First-principles data

PBE run on monoclinic ZrGeSiO6 (P2), under 10 GPa finished: longest Ge bond length in the first coordination shell = 1.722 Å, relative change in volume ΔV/V0 = -10.47 %
rev-vdW-DF2 run on Ge4OS3 (Pm), -2.4% uniaxial strain along [010] finished: longest Ge bond length in the first coordination shell = 2.542 Å, average transverse strain = 1.212 %
PBEsol run on monoclinic Zn2GeSiN4 (Pc), uniaxial strain ∥ [001]: +1% finished: longest Ge bond length in the first coordination shell = 1.867 Å, average transverse strain = -0.240 %
PBE run on Ge2N2O (Imm2), -1.5% uniaxial strain along [010] finished: longest Ge bond length in the first coordination shell = 1.864 Å, average transverse strain = 0.273 %
PBE run on orthorhombic TiZrGe2 (Amm2), uniaxial strain ∥ [100]: +0.75% finished: longest Ge bond length in the first coordination shell = 3.255 Å, average transverse strain = -0.323 %
PBE run on GeSi3 (P21/m), at 3 GPa finished: longest Ge bond length in the first coordination shell = 2.415 Å, relative change in volume ΔV/V0 = -3.339 %
PBE run on monoclinic Ge2SiN4 (P21/m), under biaxial strain of +1.5% in the (001) plane finished: longest Ge bond length in the first coordination shell = 1.880 Å, (001) out-of-plane strain = -1.100 %
PBEsol run on orthorhombic Ni2GeSi (Pmn21), under biaxial strain of -2% in the (001) plane finished: longest Ge bond length in the first coordination shell = 2.690 Å, (001) out-of-plane strain = 2.268 %
PBEsol run on monoclinic Ge2Sb2Te5 (Cm), under biaxial strain of -2% in the (001) plane finished: longest Ge bond length in the first coordination shell = 3.203 Å, (001) out-of-plane strain = 0.937 %
PBEsol run on monoclinic Ru2GeSi (P21), uniaxial strain ∥ [100]: +3% finished: longest Ge bond length in the first coordination shell = 3.016 Å, average transverse strain = -1.025 %
PBEsol run on monoclinic Ni3PtSiGe3 (Pm), under biaxial strain of -0.8% in the (001) plane finished: longest Ge bond length in the first coordination shell = 2.784 Å, (001) out-of-plane strain = 0.946 %
PBE run on PtPdGeSi (P21/m), -1% biaxial strain in the (001) plane finished: longest Ge bond length in the first coordination shell = 2.928 Å, (001) out-of-plane strain = 1.190 %